compound; system; method; remark; H binding energy for a Fermi level at the top of the Si valence band, measured from interstitial H lying 5.5 Å into the Si (positive means bound) [eV]; energy gained on trapping H from an interstitial site 5.5 Å deep in the Si with EF at Si midgap [eV]; binding energy Eb vs. H_i located 5.5 Å into the Si (EF at the Si CBM, positive = bound) [eV]
near-interface B–H complex (B on the Si site) in Si4O5N2/Si(001); in the silicon, 1.1 Å away from interface 1; HSE06; "one site in one model; not checked against measurements"; 1.10; 2.23; 1.75